With ωB97M-V/SMD//B3LYP-D4 with no outer waters, we obtain for the aqueous species Al(C2H4NO2)(H2O)4²⁺ (octahedral, singlet, ligand bound by 1 O on N and 1 carbonyl O, protonated at amide N; ligand, in any protonation state: acetohydroxamate) a Wiberg bond order from Al to the ligand's O on N of 0.48, a Wiberg bond order from Al to the ligand's carbonyl O of 0.41, a minimum Al–water Wiberg bond order of 0.35 and a maximum aluminum–water bond order (Wiberg) of 0.36.